Calculated properties

•GeO_3 dangling-bond defect in the near-interface region of a nitrided GeO2/Ge(001) stack, 5.1 Å into the amorphous GeO2 from interface 1, total charge 0, reaction: Ge• + HF → Ge-F + H by LC-ωPBE (remark: one path at one site in one model; the released atom ends up bonded, not free; an end point may not be fully relaxed; the path dips below its end; not checked against measurements) => formation energy of the final state from the neutral dangling bond and gas-phase HF -0.36 eV
monoclinic zirconium oxide, Ge_Zr–Ta_Zr complex, charge 0, spin 1/2, about C1 symmetry, nucleus: O with 1 Ge at 1.84 Å and 2 Zr at 2.12 to 2.16 Å, 1.84 Å from the atom with the most spin by HSE (remark: this charge is never the stable one) => ¹⁷O principal hyperfine coupling constant (smallest in magnitude) -53.4 MHz, oxygen-17 hyperfine interaction tensor eigenvalue with the middle absolute value -54.0 MHz, largest-magnitude principal value of the ¹⁷O hyperfine tensor -93.6 MHz, core correction A_1c to the ¹⁷O Fermi-contact hyperfine coupling 9.96 MHz
reaction CH3OH* → CH3* + OH* on Ru(0001) precovered with 3.1 Me-amd per nm², 1.59 nm² cell, Me-amd: N,N'-dimethylacetamidinate by optB88-vdW//rev-vdW-DF2 (remark: not checked against measurements) => reaction energy with each species adsorbed separately -0.56 eV
single Ag atom adsorbed at a close-packed step of Ir(100) by r2SCAN+rVV10 (remark: this method missed its lab check on barriers) => migration barrier on the upper terrace, by hopping 0.495 eV, E_d for hopping along the lower side of the step edge 0.333 eV, activation energy for hopping down over the step edge, starting at the upper edge 0.724 eV, ES barrier for descent by hopping, E_saddle(step) − E_saddle(terrace) 0.230 eV
amorphous gallium-zinc oxide (5:1 Ga:Zn), Ga atom (neighbours O at 1.81, 1.85 and 1.95 Å; H at 1.55 Å; nearest metal Ga at 2.73 Å; 1.55 Å from the defect) at an O vacancy holding one H (charge +1; as H on metal; the missing O was bonded to 3 Ga; nearest metals Ga at 1.6 Å, Ga at 2.0 Å, Ga at 3.0 Å, Ga at 3.1 Å and Zn at 3.3 Å) by HSE06 on r2SCAN geometries (remark: such values missed their lab check; a learned potential made the glass; includes a lasting rearrangement of the glass) => NQCC C_Q for Ga-71 32.0 MHz, η_Q 0.82
SiH2(NH2)-H + H2O2 in water, oxidation at the Si-H bond (cluster model of hydrogen-rich nitride or polysilazane), stepwise oxidation mechanism, 3 additional explicit waters, etchant concentration 1 mol/L by LC-ωPBE-D3(BJ)/SMD//B3LYP-D4 (remark: this method missed its lab check) => ΔG_RC relative to isolated reactants (T = 25 °C) 17.1 kJ mol⁻¹, Gibbs free energy of the intermediate (adduct) relative to the separated reactants at 25 °C -20.6 kJ mol⁻¹, ΔG(TS2) vs. separated reactants (H–O forming, Si–H and O–O breaking, 25 °C) 95.2 kJ mol⁻¹, Gibbs energy ΔG of the post-reactive complex relative to the reactants at infinite separation (25 °C) -449.7 kJ mol⁻¹
arsenic vacancy (V_As) close to the interface of indium-terminated InAs(001) with HfO2, depth 8.1 Å into InAs from interface 1 (top cation-terminated InAs(001)/HfO2 interface), bonded to 4 In by r²SCAN (remark: one site in one model; one charge is only metastable; includes a wider rearrangement of the stack; not converged with the cell's size; the same calculation in HSE06 missed its lab check) => trap energy E_T − E_V for the -1/-3 transition, with respect to the InAs valence band 0.84 eV, trap energy E_T − E_V for the -2/-3 transition, with respect to the InAs valence band 0.77 eV
Pca2₁ HfO2 with Mg on 3.12% and W on 3.12% of the cation sites, fully relaxed, one Hf30MgWO64 special quasirandom structure (SQS), single-domain, x_1 along the long axis and x_3 along P, with P referenced to fluorite by DFT-LDA (remark: not checked against measurements) => piezoelectric strain coefficient d33 -2.5 pm/V, piezoelectric strain coefficient d31 -2.2 pm/V, piezoelectric strain coefficient d32 -1.7 pm/V, piezoelectric strain coefficient d15 -2.0 pm/V, piezoelectric strain coefficient d24 7.6 pm/V, effective piezoelectric coefficient d33,f of a clamped film along c -3.72 pm/V
CH3CHCH2(ads) → CH3CHCH(ads) + H(ads) on CoSi2(111) (Si termination, Si precoverage 16.1 nm⁻²), supercell area of 1.12 nm² by RPBE//rev-vdW-DF2 (remark: the barrier may be too high, as the path starts above the reactants' lowest state) => E_a from the adsorbed reactant 1.52 eV, transition-state energy relative to the separately adsorbed products 1.39 eV, energy of the activated complex relative to the reactant in the gas phase 1.03 eV, E_TS(covered) − E_TS(clean), both relative to the gas phase 0.13 eV
amorphous InGaZnO4 surface with OH at an areal density of 6.9 nm⁻², N atom (in C6H19N3OTa; bonded to 2 C and Ta, and to Ga of the surface) of the adsorbed product of the step O-Ta(NMe2)4* + H2O → O-Ta(NMe2)3(OH)* + HNMe2 (earlier: Ta(NMe2)5 binds at O-H and loses NMe2 as HNMe2), at a coverage of 0.86/nm² by HSE06 ΔSCF on r2SCAN+rVV10 geometries (remark: not checked against measurements; one small patch, and a learned potential made the glass; the surface is metastable, as it has a lower form; the product may have lower forms) => N 1s binding energy shift with respect to N bonded to 2 C and Ta in gaseous pentakis(dimethylamido)tantalum, average of 5 such atoms 0.38 eV
the reaction Ti(CH3)2(NH3)Cp2* → Ti(CH3)2Cp2* + NH3* on N/Ti-terminated TiN(100) by harmonic transition-state theory on rev-vdW-DF2 (remark: this method missed its lab check on barriers) => log10(k_1/s⁻¹), forward step, T = 200 °C 6.0, log10(k_1/s⁻¹), forward step, T = 300 °C 7.2, log10(k_1/s⁻¹), forward step, T = 400 °C 8.0, log10 of the reverse rate coefficient in s⁻¹ per surface site at 300 °C, for unit coverages of the reacting species 0.0
InCl2(N(SiMe3)2) + e⁻ → InCl2 + [N(SiMe3)2]⁺ (rearranged) + 2 e⁻, gas phase, hmds: bis(trimethylsilyl)amido by B2GP-PLYP-D3(BJ)//ωB97X-D3(BJ) (remark: not checked against measurements) => E_th (thermochemical, 0 K) 9.02 eV